According to r²SCAN, AuZr2Sb3 in P-4m2, #115 has an average imaginary part of the interband relative permittivity (800–2500 nm) of 25. At the r²SCAN level, SnInCu2La in P4/nmm, #129 shows an average imaginary part of the interband relative permittivity (800–2500 nm) of 24. At the r²SCAN level, FeLu2B6 in Pbam, #55 shows an average imaginary part of the interband relative permittivity (800–2500 nm) of 17. According to r²SCAN, Zr3IrPtAuZn3 in P-6 has an average imaginary part of the interband relative permittivity (800–2500 nm) of 38.